Computed values

r2SCAN+D3(BJ) predicts that the MgCd₄STe₄(010) surface [Cm] (d_slab = 9.1 Å) (remark: doubtful: it includes the strain energy of another functional's geometry) has a surface energy γ of 0.40 J/m2.

GGA-PBEsol predicts that the Rh2O3(II)-type indium sesquioxide(100) surface (d_slab = 8.0 Å) has a surface energy γ of 1.13 J/m2.

SevenNet-0 (machine-learned potential) predicts that the HfZr₂Ti₃N₆(100) surface [C2/m] (d_slab = 9.3 Å) has a surface energy γ of 2.18 J/m2.

GGA-PBEsol gives the KNa₂AsO₄(100) surface [I-42m] (d_slab = 5.7 Å) a surface energy γ of 0.46 J/m2.

r²SCAN predicts that the SrZrO₂(11-20) surface [R3m] (d_slab = 3.6 Å) has a surface energy γ of 0.49 J/m2.

GGA-PBE predicts that the orthorhombic nickel germanide(100) surface (d_slab = 8.1 Å) has a surface energy γ of 1.69 J/m2.

PET-MAD-S 1.6 (machine-learned potential) predicts that the CdSnSeTe(11-20) surface [R3m] (d_slab = 4.3 Å) has a surface energy γ of 0.14 J/m2.

GGA-PBEsol predicts that the MgHf₂N₃I(110) surface [P4/mmm] (d_slab = 11.2 Å) (remark: doubtful: it includes the strain energy of another functional's geometry) has a surface energy γ of 0.83 J/m2.

GGA-PBE predicts that the Cr₃TaCN₃(11-20) surface [P3m1] (d_slab = 6.9 Å) (remark: doubtful: it includes the strain energy of another functional's geometry) has a surface energy γ of 2.35 J/m2.

GGA-PBEsol gives the ThCr2Si2-type LaIr₂Si₂(100) surface (d_slab = 6.2 Å) (remark: doubtful: it includes the strain energy of another functional's geometry) a surface energy γ of 2.02 J/m2.

PET-OMAD-S (machine-learned potential) gives the InAl₂Sb₃(010) surface [Imm2] (d_slab = 6.7 Å) a surface energy γ of 0.60 J/m2.

PET-MAD-S 1.6 (machine-learned potential) gives the AuCuSn₂(001) surface [Pnnm] (d_slab = 6.5 Å) a surface energy γ of 0.84 J/m2.

PET-MAD-S 1.6 (machine-learned potential) gives the (010) surface of PdSeS [Pca21] (11.4 Å film) a surface energy γ of 0.68 J/m2.

BLYP gives the (111) surface of LuIn3 [Pm-3m] (10.4 Å film) (remark: doubtful: it includes the strain energy of another functional's geometry) a surface energy γ of 0.23 J/m2.

GGA-PBE predicts that the alpha-tin(II) sulfide(110) surface (d_slab = 5.7 Å) has a surface energy γ of 0.37 J/m2.

GGA-PBEsol predicts that the (010) surface of Sn2Ge4Se3Te3 [Cm] (6.3 Å film) has a surface energy γ of 0.41 J/m2.